{"formula": "AcRhSiN", "sg": "P4/nmm", "xc": "r2SCAN", "mean Bader effective charge QB of Ac [e]": 1.92, "mean Bader effective charge QB of Rh [e]": -1.08, "mean Bader effective charge QB of Si [e]": 1.29, "mean Bader effective charge QB of N [e]": -2.13}
{"formula": "Tl3BiTe", "sg": "P21/m", "xc": "r2SCAN+rVV10", "mean Bader effective charge QB of Tl [e]": 0.29, "mean Bader effective charge QB of Bi [e]": -0.16, "mean Bader effective charge QB of Te [e]": -0.70}